Calculated properties

harmonic transition-state theory on rev-vdW-DF2 gives the dissociation of adsorbed HCN into adsorbed CH and N on F-precovered Ru(0001) (7.9 F atoms per nm²) (slab area 1.02 × 10⁻¹⁴ cm² per cell) (remark: this method missed its lab check on clean surfaces' barriers; the layer rearranges into a higher form than its reference, and a lower one may exist; the barrier may be too low, as DFT didn't follow the whole path; any barrier to entering the layer is left out) a log10 of the reaction probability per collision from the gas (300 °C, if the layer doesn't block it) of -0.8. harmonic transition-state theory on r2SCAN+rVV10//rev-vdW-DF2 predicts that the reaction Mo(CH2CHCH2)Cp(CO)2* → Mo(CH2CHCH2)Cp(CO)* + CO* on Mo(110) precovered with 1.1 (Cp) per nm² (slab area 1.75 × 10⁻¹⁴ cm² per cell) (remark: the same calculation in rev-vdW-DF2 missed its lab check on clean surfaces' barriers; may be too fast, as any rise to the separated fragments isn't counted) has a log10 of the reaction probability per collision from the gas (300 °C, if the layer doesn't block it) of 0.0. harmonic transition-state theory on rev-vdW-DF2 predicts that the elementary step O₂* → 2O* on Rh(111) in the presence of 1.3 acac* per nm² (1.57 nm² cell, acac: acetylacetonate) (remark: this method missed its lab check on clean surfaces' barriers; any barrier to entering the layer is left out) has a log10 of the reaction probability per collision from the gas (300 °C, if the layer doesn't block it) of 0.0.